DFT results

An Au-for-Mg substitution (Au(Mg)) in hexagonal Mg₂Cu₃P (magnesium copper phosphide) (P6₃/mmc) (1/12 substitution) was studied in HSE06 (remark: doubtful: it includes the strain energy of another functional's geometry), where its energy of substitution equals 0.02 eV.
Within HSE06, a Ba-for-Sr substitution (Ba(Sr)) in orthorhombic SrCaHgP₂ (strontium calcium mercury phosphide) (Cmc2₁) (1/6 substitution) (remark: doubtful: it includes the strain energy of another functional's geometry) is found to have an energy of substitution of -0.05 eV.
Within HSE06, a Nb-for-Ti substitution (Nb(Ti)) in monoclinic ordered Hf₀.₆Ti₀.₄C (C2/m) (1/6 substitution) (remark: doubtful: it includes the strain energy of another functional's geometry) is found to have an energy of substitution of 0.01 eV.
Within HSE06+D3(BJ), a Br-for-Se substitution (Br(Se)) (site 4 of 4) in orthorhombic ZrSnSe₄ (zirconium tin selenide) (Cmc2₁) (1/24 substitution) (remark: doubtful: it includes the strain energy of another functional's geometry) is found to have an energy of substitution of -0.31 eV.
A Sb-for-Sn substitution (Sb(Sn)) in rhombohedral PbSnO₃ (lead tin oxide) (R-3) (1/8 substitution) was studied in MACE-MPA-0 (machine-learned potential), where its energy of substitution equals 0.16 eV.
Within PBEsol, a vanadium-for-Nb substitution (4-fold site) in orthorhombic Nb₅Si₃ (niobium silicide) (Fmmm) (1/20 substitution) is found to have an energy of substitution of 0.02 eV.
A Cd-for-Zn substitution (Cd(Zn)) in tetragonal ZnMn₂Te₄ (zinc manganese telluride) (I4₁/amd) (1/4 substitution) was studied in BLYP (remark: doubtful: it includes the strain energy of another functional's geometry), where its energy of substitution equals -0.10 eV.
Within HSE06, a Br-for-F substitution (Br(F)) in cubic RhF₃ (rhodium fluoride) (Fd-3m) (1/24 substitution) (remark: doubtful: two programs disagree under PBEsol) is found to have an energy of substitution of 1.87 eV.
Within r2SCAN, a Si-for-P substitution (Si(P)) (site 1 of 2) in trigonal Al₃P₂Sb (P3m1) (1/18 substitution) (remark: doubtful) is found to have an energy of substitution of 1.72 eV.
Within optPBE-vdW, an Y-for-La substitution (Y(La)) in tetragonal La₂NiAl₄Ge₂ (lanthanum nickel aluminum germanide) (I4/mmm) (1/8 substitution) (remark: doubtful: it includes the strain energy of another functional's geometry) is found to have an energy of substitution of -0.03 eV.
A Sb-for-Se substitution (Sb(Se)) in triclinic ordered PbSnSe₀.₅Te₁.₅ (P1) (1/4 substitution) was studied in optPBE-vdW, where its energy of substitution equals 1.42 eV.
Within PET-OMat-S (machine-learned potential), Ag substituting for Cu (4-fold site) in Y2Cu3GaGe4 (C222) (1 in 9) is found to have an energy of substitution of 0.25 eV.